First-principles data

BiMnS3 [C2/m]; r2SCAN+rVV10 (remark: doubtful: it includes the strain energy of another functional's geometry); formation energy from the elements: -0.5 eV/atom
NbSiC2 [P-3m1]; DFT-r2SCAN (remark: doubtful: it includes the strain energy of another functional's geometry); formation energy from the elements: 0.1 eV/atom
Se3Cl2 [P21/c]; PBE+D3(BJ); formation energy from the elements: -0.2 eV/atom
hafnium germanate [Cmmm]; DFT (LDA) (remark: doubtful: it includes the strain energy of another functional's geometry); formation energy from the elements: -2.9 eV/atom
ordered MgSe0.25Te0.75 [P3m1]; SCAN; formation energy from the elements: -1.1 eV/atom
SrPbTi2O6 [P4/mmm]; DFT-PBEsol (remark: doubtful: it includes the strain energy of another functional's geometry); formation energy from the elements: -2.8 eV/atom
Ag3Rh3Sb2 [P4mm]; DFT-PBE (remark: doubtful: it includes the strain energy of another functional's geometry); formation energy from the elements: 0.0 eV/atom
PdRuSi2 [Pmn21]; DFT-r2SCAN; formation energy from the elements: -0.6 eV/atom
Zn2NCl [P3m1]; DFT-PBE (remark: doubtful: it includes the strain energy of another functional's geometry); formation energy from the elements: -0.3 eV/atom
HfRuP [P-62m]; DFT-PBEsol; formation energy from the elements: -1.2 eV/atom
GaBAsSb [R3m]; DFT-PBE; formation energy from the elements: 0.1 eV/atom
K4TiSe4 [P-43m]; DFT-PBEsol; formation energy from the elements: -1.2 eV/atom
Ga4InP3As2 [R3m]; MACE-MPA-0+D3(BJ) (machine-learned potential); formation energy from the elements: -0.3 eV/atom
TaInS2 [P-6m2]; MACE-MPA-0 (machine-learned potential); formation energy from the elements: -0.9 eV/atom
NbAg7 [Im-3m]; MACE-MPA-0 (machine-learned potential); formation energy from the elements: 0.3 eV/atom
Ni2Co3Fe5 [Cmmm]; DFT-PBEsol (remark: doubtful: it includes the strain energy of another functional's geometry); formation energy from the elements: 0.0 eV/atom
SnW2NbSi5 [Cm]; rev-vdW-DF2; formation energy from the elements: -0.1 eV/atom
Mo2S3Se [P3m1]; SevenNet-0 (machine-learned potential) (remark: doubtful: it includes the strain energy of another functional's geometry); formation energy from the elements: -0.8 eV/atom
NiCo2Fe3 [P4/mmm]; DFT-PBEsol (remark: doubtful: it includes the strain energy of another functional's geometry); formation energy from the elements: 0.0 eV/atom
ZrSiC2 [P63mc]; DFT-PBEsol; formation energy from the elements: 0.0 eV/atom
GaCuSTe [I212121]; DFT-PBEsol (remark: doubtful: it includes the strain energy of another functional's geometry); formation energy from the elements: -0.4 eV/atom
ordered Sn1.5Ge1.5N4 [Imm2]; MACE-MPA-0+D3(BJ) (machine-learned potential); formation energy from the elements: -0.1 eV/atom
2H-silicon carbide, input structure: wurtzite (B4); AM05; formation energy from the elements: -0.3 eV/atom; vs measured: SiC (β, cubic, F-43m): formation enthalpy -65.3 kJ/mol (298 K)
ScB3O6 [C2]; DFT-PBE; formation energy from the elements: -2.7 eV/atom
Li2MoNi3O8 [P63mc]; PBE+U; formation energy from the elements: -1.6 eV/atom
Al2LuLaO6 [P-3m1]; SevenNet-0 (machine-learned potential); formation energy from the elements: -3.2 eV/atom
ZnCaAsI [Pmm2]; MS2 (remark: doubtful: it includes the strain energy of another functional's geometry); formation energy from the elements: -0.7 eV/atom
Ga4NAs2Sb [Pmm2]; DFT-r2SCAN; formation energy from the elements: -0.2 eV/atom
SnAu2Ag [Pmm2]; DFT-PBEsol; formation energy from the elements: -0.1 eV/atom
lanthanum yttrium oxide [P-3m1]; DFT-PBEsol (remark: doubtful: it includes the strain energy of another functional's geometry); formation energy from the elements: -3.5 eV/atom
NbTa2TiO8 [Pmmm]; DFT-PBE; formation energy from the elements: -2.7 eV/atom
CeAg2As2 [P-3m1]; DFT-PBEsol (remark: doubtful: it includes the strain energy of another functional's geometry); formation energy from the elements: -0.6 eV/atom